{"compound": "YB (yttrium boride)", "space_group": "Pnma", "method": "r²SCAN", "formation enthalpy [eV atom⁻¹]": -0.42}
{"compound": "Sr3Pd8Cu", "space_group": "R3m", "method": "r²SCAN", "calculated band gap [eV]": 0.00}
{"compound": "Zr2TiN3", "space_group": "Immm", "method": "r²SCAN", "(ρλ)_max (worst transport axis) [×10⁻¹⁶ Ω m²]": 8.83}
{"compound": "C12H23BrO3", "space_group": "P-1", "method": "r2SCAN+rVV10", "mean atoms-in-molecules (AIM) charge on C [e]": 0.18, "mean atoms-in-molecules (AIM) charge on H [e]": 0.07, "mean atoms-in-molecules (AIM) charge on O [e]": -1.17, "mean atoms-in-molecules (AIM) charge on Br [e]": -0.21}